Computed values

With r²SCAN with HSE06 band edges, we obtain for a tantalum disilicide/gallium nitride (000-1) Schottky contact (remark: this method failed its lab check) an electron barrier of -0.10 eV and a hole barrier of 3.25 eV. With HSE06 + SOC, we obtain for the GaAs<sub>1−x</sub>P<sub>x</sub> (x = 0.125)/In<sub>x</sub>Ga<sub>1−x</sub>P (x = 0.5) heterojunction (substrate: In<sub>0.125</sub>Al<sub>0.875</sub>As(001)) an electron barrier from the first layer into the second of 0.156 eV, a hole barrier from the first layer into the second of 0.431 eV, a calculated first layer's gap of 1.220 eV and a calculated second layer's gap of 1.807 eV. Calculations on tetragonal Si<sub>3</sub>Ge (112) [diamond structure (110)] deposited on cubic zinc sulfide (110) with r²SCAN+rVV10 with HSE06 band edges (remark: not checked against measurements) yield a valence offset (film less substrate) of 2.02 eV and a conduction offset (film less substrate) of -0.56 eV. Calculations on a film of cubic boron phosphide (110) on tetragonal AlInP<sub>2</sub> (112) [zincblende (110)] with r²SCAN+rVV10 yield a work of separation of 1.68 J/m², a shortest distance across of 1.96 Å and an interface dipole of 0.85 eV. Calculations on Ba<sub>3</sub>Ti on top of hafnium silicate with r2SCAN (remark: a learned potential made the glass; this method failed a lab check: effective work function on HfO₂) yield an effective work function of 3.579 eV. With r²SCAN+rVV10, we obtain for a film of cubic zinc sulfide (110) on orthorhombic antimony trisulfide (100) a work of separation of 0.29 J/m², a shortest distance across of 2.50 Å and an interface dipole of 0.70 eV. Calculations on crystalline Mo<sub>3</sub>VN<sub>4</sub> on top of alumina with r2SCAN (remark: a learned potential made the glass) yield a work function of the parted electrode of 3.562 eV and a unrelaxed work of separation of 1.597 J/m². With r²SCAN+rVV10, we obtain for a film of trigonal tantalum hemicarbide (01-11) on tetragonal BST50 (100) [perovskite (110)] a shortest distance across of 2.00 Å and an interface dipole of 0.83 eV. Calculations on a film of hexagonal hafnium (10-10) on trirutile magnesium bismuthate (100) with r²SCAN+rVV10 yield a shortest distance across of 1.92 Å and an interface dipole of -2.59 eV. Calculations on the single-layer molybdenum ditelluride/Y<sub>0.6</sub>Ga<sub>0.4</sub>O<sub>1.5</sub> interface with r2SCAN (remark: a learned potential made the glass; this method failed its lab check) yield an insulator density of 5.062 g/cm³ and an insulator's optical permittivity of 3.655. With r²SCAN with HSE06 band edges, we obtain for a platinum/CdZnTe<sub>2</sub> (110) Schottky contact (remark: this method failed a lab check: a barrier's change between two contacts on one III–V crystal; this method failed a lab check: a barrier's change between two nitrides or other such compounds on Si or Ge) an electron barrier of 0.68 eV and a hole barrier of 0.80 eV. Calculations on F-43m GaN(110) on P21/c As2Se3(010) with r²SCAN+rVV10 yield a work of separation of 0.76 J/m², a shortest distance across of 1.96 Å and an interface dipole of -0.32 eV. With r²SCAN+rVV10 with HSE06 band edges, we obtain for tetragonal calcium molybdate (001) with a WC-type zirconium monotelluride (10-10) overlayer (remark: this method failed a lab check: a barrier's change between two metals on one substrate) an electron barrier of 0.99 eV and a hole barrier of 3.83 eV. With r²SCAN+rVV10, we obtain for a film of zircon-type hafnium silicate (110) on hexagonal titanium (10-10) (remark: an idealized interface; this method failed its lab check) an inverse interface capacitance with frozen ions of -2.9 m²/F and an added equivalent oxide thickness with frozen ions of -1.0 Å. With r²SCAN with HSE06 band edges, we obtain for CoSi on Si(110), with segregated Zr (remark: this method failed its lab check) an electron barrier of 0.41 eV and a hole barrier of 0.71 eV. With r²SCAN+rVV10 with HSE06 band edges, we obtain for cubic magnesium selenide (100) deposited on tetragonal lithium hydroxide (001) a valence offset (film less substrate) of 2.64 eV and a conduction offset (film less substrate) of -1.01 eV. Calculations on Pm-3n Nb3Sn(110) on Ia-3 Dy2O3(110) with r²SCAN+rVV10 with HSE06 band edges (remark: this method failed a lab check: a barrier's change between two metals on one substrate; 4f levels left out) yield an electron barrier of 1.31 eV and a hole barrier of 4.18 eV. With r²SCAN+rVV10 with HSE06 band edges, we obtain for tetragonal zinc cyanamide (110) deposited on rhombohedral AgScO<sub>2</sub> (0001) a valence offset (film less substrate) of -2.66 eV and a conduction offset (film less substrate) of -1.27 eV. Calculations on a film of cubic indium arsenide (110) on chalcopyrite copper aluminum ditelluride (110), coincidence cell 3 with r²SCAN+rVV10 yield a work of separation of 0.53 J/m², a shortest distance across of 2.39 Å and an interface dipole of -0.09 eV. With r²SCAN with HSE06 band edges, we obtain for Sc5Si3 on Si(001), with segregated Te (remark: this method failed its lab check) an electron barrier of 0.20 eV and a hole barrier of 0.91 eV. Calculations on yttrium fluoride (010) (β-YF3 type) covered by aluminum (111) with r²SCAN+rVV10 yield a spacing of 2.12 Å. With r²SCAN with HSE06 band edges, we obtain for Ta5B6 on AlGaN2(10-10) (remark: this method failed its lab check) an electron barrier of 1.74 eV and a hole barrier of 2.44 eV. With r²SCAN+rVV10, we obtain for a film of tetragonal Ti<sub>5</sub>Si<sub>4</sub> (001) on hexagonal palladium silicide (10-10) a work of separation of 3.54 J/m², a shortest distance across of 2.36 Å and a contact potential of -1.19 eV. With r²SCAN+rVV10, we obtain for Ibam SiS2(100) on R3m MoS2(0001) a work of separation of 0.15 J/m², a shortest distance across of 3.47 Å and an interface dipole of -0.13 eV.